Calculated properties

CoNi3S4 (P-43m); DFT-r2SCAN; mean Bader basin volume (Ni): 11.7 Å³; mean Bader basin volume (Co): 9.8 Å³; mean Bader basin volume (S): 21.6 Å³
CdO6PdTe (P-31c); DFT-r2SCAN; mean Bader basin volume (Cd): 14.5 Å³; mean Bader basin volume (Pd): 10.9 Å³; mean Bader basin volume (Te): 8.7 Å³; mean Bader basin volume (O): 12.9 Å³
Sc2SeTe (P6_3/mmc); DFT-r2SCAN; mean Bader basin volume (Sc): 11.9 Å³; mean Bader basin volume (Te): 36.6 Å³; mean Bader basin volume (Se): 29.8 Å³
BC2Sc2 (I4/mmm); DFT-r2SCAN; mean Bader basin volume (Sc): 9.9 Å³; mean Bader basin volume (B): 6.0 Å³; mean Bader basin volume (C): 16.7 Å³
Ga4S7Sr (Pmn2_1); DFT-r2SCAN; mean Bader basin volume (Sr): 22.8 Å³; mean Bader basin volume (Ga): 12.2 Å³; mean Bader basin volume (S): 29.6 Å³
AsSbSc4Se2 (P2/m); DFT-r2SCAN; mean Bader basin volume (Sc): 11.6 Å³; mean Bader basin volume (Sb): 35.4 Å³; mean Bader basin volume (As): 30.9 Å³; mean Bader basin volume (Se): 30.5 Å³
AgCu2F8Na (I-4); r²SCAN+U; mean Bader basin volume (Na): 8.8 Å³; mean Bader basin volume (Ag): 15.4 Å³; mean Bader basin volume (Cu): 9.8 Å³; mean Bader basin volume (F): 13.0 Å³
O8P2PaRb2 (P-3); DFT-r2SCAN; mean Bader basin volume (Rb): 27.1 Å³; mean Bader basin volume (Pa): 18.1 Å³; mean Bader basin volume (P): 2.8 Å³; mean Bader basin volume (O): 17.9 Å³